Crystal; System; Functional; Remark; Initial-state Zn 1s binding-energy shift (relative to its element's mean in the defect-free film) [eV]; Initial-state Zn 1s binding-energy shift (relative to the same atom without the defect) [eV]
amorphous InGaZnO4 with a low mass density of 5.53 g cm⁻³; "Zn atom (bonded to 5 O; 3.76 Å from the defect) at an O vacancy holding one H (charge -1; as H on metal; the missing O was bonded to 3 In and 1 Ga; nearest metals Ga at 2.0 Å, In at 2.2 Å, In at 2.3 Å, In at 2.7 Å and In at 3.0 Å)"; DFT-r2SCAN; "not checked against measurements; a learned potential made the glass; metals trap two of the electrons, and in HSE06 such forms are almost never as stable as charge +1; without the cell's charged background, about 0.2 eV higher per unit of positive charge; with the core hole its sign may differ"; -0.25; -0.08